Simulation summary

Crystal & Space group & Theory & Result \\
\hline
Cs2Al2P2S & C2/m & PBEsol & static dielectric constant 10.9 \\
HfCa₄Ba₂O₈ & I4/mmm & AM05 & hole mass (harmonic mean over directions) 0.770 m_e \\
ordered In₀.₂₅Al₀.₇₅As & Cm & r²SCAN & volume 24.1 Å³ per atom \\
Rh2PdAl3 & P4/mmm & PBEsol & formation energy -1.01 eV per atom \\